[DFT (PBEsol)] MnCd₃Se₄ (R3m) (remark: not the ground state; without LO-TO splitting): top optical phonon = 226 cm-1
[DFT-LDA] AlAuSe₂ (P4̄m2): lowest optical phonon at the zone centre (negative if imaginary) = -92.92 cm⁻¹
[mTASK] Ca₃SSe₂ (P3̄m1): mean electron mass = 0.42 m_e
[vdW-DF3-opt1] Ta2Cu (Fmmm): volume = 15.7 Å³/atom